1. bare W(110) versus amorphous Si3N4 with 4.3 NH2 and 4.3 NH per nm², initial uptake of HfCl4 after the inhibitor thiophene (100 Pa; a full layer wherever it stays), p_precursor = 10 Pa: transition-state theory on r²SCAN+rVV10 (no better than guessing on published processes) (remark: this method missed its lab check on sticking probabilities; first steps on ideal surfaces, not a film's selectivity; one patch of a glass that a learned potential made; the limits are for a further step that takes 1 s or no time; the slab has a lower form; this approach missed its lab check on selectivity; uptake on Si3N4 may be too high; uptake on W(110) is rough) log10 uptake-rate ratio, W(110) over Si3N4, at 150 °C (lower bound) -11.1, log10 uptake-rate ratio, W(110) over Si3N4, at 250 °C (lower bound) -12.4, log10 uptake-rate ratio, W(110) over Si3N4, at 350 °C (lower bound) -13.3, upper bound of log_10(r_W(110)/r_Si3N4), r = uptake rate, at 150 °C 0.0, upper bound of log_10(r_W(110)/r_Si3N4), r = uptake rate, at 250 °C -0.1, upper bound of log_10(r_W(110)/r_Si3N4), r = uptake rate, at 350 °C -0.4
2. Ag(100) slab, initially bare, with Cl surface coverage of 3.0 atoms per square nanometre, reaction Cl(g) → Cl(surface), surface unit cell of 1.33 nm²: rev-vdW-DF2//r²SCAN+rVV10 (remark: r2SCAN+rVV10 missed its lab check) mean energy change of the reaction on going from zero to this coverage -3.22 eV
3. B_Si in NiSi(010) (Ni/Si-terminated, site depth 1.6 Å), unit cell with b < a < c: RPBE on rescaled rev-vdW-DF2 geometries (remark: the same calculation in rev-vdW-DF2 missed its lab check on pure metals) substitution energy of B for Si (B referenced to gas-phase BH3 minus 3/2 H2, Si to solid Si) 0.20 eV, energy change on moving the impurity to this site from an equivalent site 5.0 Å below the surface -0.18 eV
4. H-WSTe/MoSe2 heterobilayer with AbA CaC stacking (top layer Te-W-S from the bottom up), anion positions in capital letters, lowest plane first, strained to remove the lattice mismatch: rev-vdW-DF2 (remark: not checked against measurements) energy of the valence band top measured from the vacuum level above -6.001 eV, vacuum-aligned CBM (top-side vacuum reference) -5.326 eV
5. the gas-phase dissociation WOCl4(NHMe2) → WOCl3(NHMe2) + Cl: B2GP-PLYP-D3(BJ)//ωB97X-D3(BJ) (remark: not checked against measurements) bond strength (BDE, 0 K) 2.47 eV
6. bare C54-TiSi2(001), C atom (bonded to H, O and 2 C) of intact adsorbed AlMe2(OiPr), coverage 0.64 per nm²: RPBE ΔSCF on r²SCAN+rVV10 geometries (remark: not checked against measurements; the thin slab distorts; the surface is metastable, as it has a lower form; a bond of the surface opens) core-level C 1s binding-energy shift (relative to C bonded to H, O and 2 C in gaseous AlMe2(OiPr), after adding the adsorbate-free surface's work function) -1.27 eV
7. reactant-side complex on the gas-phase abstraction pathway from GeCl2 + H to GeCl + HCl, calculated as a doublet: PBE0-D3(BJ)//ωB97X-D3(BJ) (remark: not checked against measurements) relative enthalpy at 298 K (vs. separated reactants) -144.5 kJ/mol
8. LuRh3B2 (P6/mmm), r2SCAN-relaxed structure: r²SCAN with spin–orbit coupling specific Sharvin conductance, (0001) plane 0.972 ×10¹⁵ S/m², specific Sharvin conductance, (10-10) plane 0.317 ×10¹⁵ S/m², specific Sharvin conductance, (11-20) plane 0.321 ×10¹⁵ S/m², specific Sharvin conductance, (10-11) plane 0.828 ×10¹⁵ S/m²
9. freestanding Hf0.5Zr0.5O2 membrane with (010) faces and 2 cation layers, derived from the polar oIII polymorph (Pca2_1), P ∥ c, alternating Hf/Zr planes, 2 H2O(ads)/27 Å² on each face: HSE06 on r²SCAN+rVV10 geometries (remark: the same calculation in r2SCAN+rVV10 missed its lab check) γ_surf (mean of both faces, relative to the crystal and free H2O at 0 K) 0.0 J m⁻²
10. clean Si(001)-(2×1) with a subsurface Sb atom under the reaction site, reaction SiH3CH3(g) → SiH2CH3* + H* (dissociative adsorption) at the two atoms of one dimer (bare Si and bare Si), surface cell area 2.36 nm²: transition-state theory on RPBE//r²SCAN+rVV10 (remark: r2SCAN+rVV10 missed its lab check on barriers) log10 r (r in s⁻¹ per free site), from the gas phase at 1 Torr and 400 °C -1.6, log10 r (r in s⁻¹ per free site), from the gas phase at 1 Torr and 600 °C -0.8, log10 r (r in s⁻¹ per free site), from the gas phase at 1 Torr and 800 °C -0.3, log10 r (r in s⁻¹ per free site), from the gas phase at 1 Torr and 1000 °C 0.1
11. ZrO2 (monoclinic, P21/c) with an overall Y cation-site occupancy of 12.5%, a compensating O-site vacancy fraction of 3.12% and dopants filling in sequence consecutive cation planes parallel to the polar phase's ac plane, fully relaxed Zr28Y4O62 supercell: r²SCAN+rVV10 monoclinic cell angle 98.7 °, V per cation 35.62 Å3
12. silicon, B-vacancy pair (B_Si–V_Si), charge -1, C3v symmetry, local vibrational mode: the only one, 2-fold degenerate: DFT-r2SCAN (remark: the ground state's spin is unsure) harmonic vibrational wavenumber 693 cm^-1, harmonic vibrational frequency (64-site supercell) 689 cm^-1, harmonic local-mode frequency with boron-10 substituted for the defect's boron-11 atom 720 cm^-1
13. gas-phase dissociation iPrNH2 → NHiPr + H, parent molecule: isopropylamine: PBE0-D3(BJ)//ωB97X-D3(BJ) (remark: not checked against measurements) bond strength (BDE, 0 K) 4.09 eV
14. SiO2/Si3N4, Si atom (bonded to 1 O at 1.57 Å and 3 N at 1.67 to 1.89 Å; 2.5 Å from the defect's centre; 0.4 Å into the amorphous Si3N4 from the interface) at an O vacancy (charge +2; 1.4 Å into the amorphous SiO2 from the interface) in a stack: DFT-HSE06 (remark: one small model of the interface) ground-state IAO charge of Si 1.59 e
15. low-density amorphous structure of InGaZnO4 at 5.24 grams per cubic centimetre, O atom (bonded to 2 In and 2 Zn; 3.60 Å from the defect) at an O vacancy holding two H (charge 0; as two H on metals; the missing O was bonded to 2 Ga and 1 Zn; nearest metals Zn at 1.7 Å, Ga at 2.0 Å, Ga at 2.7 Å, Zn at 2.8 Å and Zn at 3.5 Å): HSE06 on r²SCAN geometries (remark: such values missed their lab check; a learned potential made the glass; includes a lasting rearrangement of the glass; the sign means little, as η is near 1) NQCC C_Q for ¹⁷O -2.53 MHz
16. (010) 180° domain wall in orthorhombic Pca21 Hf0.250Zr0.750O2, Pbca-type wall with reversal of the tetragonal pattern, polar layer facing polar layer, one random supercell of 168 sites: PBEsol on r²SCAN+rVV10 geometries (remark: not checked against measurements) σ_DW -17 mJ/m², mean barrier for the wall to move one step, held flat (with oxygen crossing the cation plane) 220 mJ/m²
17. ruthenium aluminide (Pm-3m), vacancy-assisted Cu migration, Al-site species + V_Al pair, chemical-potential range cut off by elemental precipitation or spontaneous vacancies, stability against other compounds not imposed: optB86b-vdW on r²SCAN geometries (remark: the same calculation in r2SCAN missed its lab check; a structure wasn't relaxed in its final electronic state; an upper bound; the vacancy wasn't relaxed in its final electronic state; diffusion in real samples may be far faster) activation energy of diffusion with equilibrium vacancies, Ru-rich 5.33 eV, activation energy of diffusion with equilibrium vacancies, Al-rich 6.59 eV
18. monoclinic hafnia (P21/c), Al-Si pair (Al_Hf–Si_Hf), charge state -1: DFT-r2SCAN (remark: such values missed their lab check, which had only other elements) ΔE_B(Hf 4f) w.r.t. perfect bulk (initial-state approx., 1 atom, 3.1 Å from defect center) 0.05 eV, ΔE_B(Hf 4f) w.r.t. perfect bulk (initial-state approx., 1 atom, 3.9 Å from defect center) -0.31 eV, ΔE_B(Hf 4f) w.r.t. perfect bulk (initial-state approx., 1 atom, 5.3 Å from defect center) -0.45 eV
19. atomic F adsorbed on GaN(10-10), with one NH2 on each top Ga and one H on each top N, coverage 1.01 per nm²: rev-vdW-DF2//r²SCAN+rVV10 (remark: not checked against measurements; at best metastable, as a reacted form is lower in r2SCAN+rVV10) binding energy to the surface (negative if bound) -2.71 eV, binding energy relative to ½ F2 (negative = more stable than ½ F2) -1.53 eV
20. reaction dmbd* → CH3C(CH2)C(CH2)CH2* + H* on Ru/Si-terminated CsCl-type RuSi(110), dmbd: 2,3-dimethylbutadiene: rev-vdW-DF2 (remark: not checked against measurements) Δ_rE for separately adsorbed species 0.60 eV
21. the reaction SiBrCl3* → SiCl3* + Br* on Si-terminated Mo5Si3(110): harmonic transition-state theory on RPBE//rev-vdW-DF2 (remark: DFT didn't follow the whole path; the reactant is unbound in this method, so this means little) base-10 logarithm of the forward reaction rate constant in s⁻¹ at 200 °C 4.6, base-10 logarithm of the forward reaction rate constant in s⁻¹ at 300 °C 6.0, base-10 logarithm of the forward reaction rate constant in s⁻¹ at 400 °C 7.0
22. hexagonal lanthana, N-for-O substitution, charge 0, spin 1/2, on the O site with 6 La at a mean 2.73 Å, about D3d symmetry, nucleus: N with 6 La at 2.76 to 2.77 Å and 6 O at 3.14 to 3.15 Å, part of the defect and with the most spin: r²SCAN on HSE06 geometries (remark: in a test radical the isotropic part was over 25% off the all-electron value) ¹⁴N Fermi contact hyperfine constant 37.6 MHz, nitrogen-14 anisotropic hyperfine parameter (A∥ − a)/2 35.9 MHz
23. hydroxylated α-cristobalite SiO2(101) (single silanols, 4.9 OH/nm²), N atom (in C4H13N2Zr; bonded to 2 C and Zr; one of 2 alike) of the adsorbed product of the step O-Zr(NMe2)3* → O-ZrH(NMe2)2* + MeN=CH2 (earlier: Zr(NMe2)4 binds at O-H and loses NMe2 as HNMe2), at a coverage of 0.61/nm²: r²SCAN ΔSCF on r²SCAN+rVV10 geometries (remark: its lab check passed, but had no case like this; the product may have lower forms) binding energy E_b of the nitrogen 1s level with respect to the vacuum level of the surface without adsorbates (calibrated to one measured line) 403.02 eV
24. Al(CH3)2_ads + MoO2Br2_ads → Al(CH3)2Br_ads + MoO2Br_ads over Mo(110): harmonic transition-state theory on rev-vdW-DF2 (remark: this method missed its lab check on barriers; only an estimate, as no saddle converged; a reactant or product has no intact minimum) log₁₀(k_1/s⁻¹), forward step, per site with θ = 1 for each adsorbed reactant, T = 200 °C 8.7, log₁₀(k_1/s⁻¹), forward step, per site with θ = 1 for each adsorbed reactant, T = 300 °C 9.2, log₁₀(k_1/s⁻¹), forward step, per site with θ = 1 for each adsorbed reactant, T = 400 °C 9.7
25. Al(CH3)2 adsorbed on Al-terminated Al3Ti(110): optB88-vdW//rev-vdW-DF2 (remark: the same calculation in rev-vdW-DF2 missed its lab check; some starts fell apart, so it may be short-lived) reaction energy of formation from solid aluminum, gaseous CH4 and gaseous H2 0.34 eV
26. splitting of surface-bound Ta(NH3)Cl5 into surface-bound TaCl5 and NH3 on the nitrogen-terminated (10-11) face of the epsilon phase of TaN: r²SCAN+rVV10//rev-vdW-DF2 (remark: the same calculation in rev-vdW-DF2 missed its lab check; the barrier may be far too high, as the path may not begin at the reactant's lowest pose; only an estimate, as no saddle converged) E_a from the adsorbed reactant 0.29 eV
27. gas-phase dissociative electron attachment e⁻ + SiH2(NHtBu) → SiH(NHtBu)⁻ + H: CCSD(T)//ωB97X-D3(BJ) (remark: not checked against measurements) 0 K thermochemical limit for the reaction 2.11 eV
28. the gas-phase dissociation AlBr3(thf) → AlBr2(thf) + Br, thf: tetrahydrofuran: B2GP-PLYP-D3(BJ)//ωB97X-D3(BJ) (remark: not checked against measurements) bond strength (BDE, 0 K) 4.59 eV
29. lanthanum-doped Hf0.75Zr0.25O2 in the polar Pca2_1 phase, La on 6.25% of cation sites with compensating V_O on 1.56% of O sites, fully relaxed, single Hf23Zr7La2O63 SQS: DFT-PBEsol (remark: not checked against measurements) tr(ε_∞)/3 5.19
30. wurtzite cadmium selenide, Si interstitial: DFT-HSE06 (remark: a lower state may be missing; the guest may have taken a host atom's site; spin-orbit coupling matters here, and is left out; this method missed its lab check) (4+/2+) defect level above the top of the valence band 0.42 eV, (4+/2+) defect level below the bottom of the conduction band 1.16 eV
31. cubic Y2O3 (Ia-3), Al on Y's site, on the 8a site with 6 O neighbours at a mean 2.28 Å: DFT-HSE06 (remark: the carriers may be the host's own; a charge may not be stable; the host's gap may be too narrow) (2+/0) defect level above the top of the valence band 0.89 eV, (2+/0) defect level below the bottom of the conduction band 4.76 eV
32. zero-bias MIM junction of FE Hf0.5Zr0.5O2(111) (Pca2_1) with Ru(0001) on both sides, 6 cation planes thick, ordered alloy, hcp Ru strained to fit the film, abrupt single-domain model, polarization counted from cubic fluorite, polarized from bottom to top, with one O vacancy just under cation plane 2 from the bottom (by its place in the cubic fluorite), on a site that is fourfold in the bulk, one per 45 Å², neutral cell, planes counted from the interface that the polarization points away from: r²SCAN+rVV10 (remark: not checked against measurements) band shift ΔE in cation layer 1 (defective minus pristine, Fermi levels aligned) -0.26 eV, band shift ΔE in cation layer 2 (defective minus pristine, Fermi levels aligned) -0.81 eV, band shift ΔE in cation layer 3 (defective minus pristine, Fermi levels aligned) -0.70 eV, band shift ΔE in cation layer 4 (defective minus pristine, Fermi levels aligned) -0.47 eV, band shift ΔE in cation layer 5 (defective minus pristine, Fermi levels aligned) -0.24 eV, band shift ΔE in cation layer 6 (defective minus pristine, Fermi levels aligned) -0.05 eV